Computed values

Q: What does PET-MAD-S 1.6 (machine-learned potential) give for Au3Cu5 [#65]?
A: The lowest ω_opt(Γ) (< 0 if imaginary) is 62.26 cm⁻¹.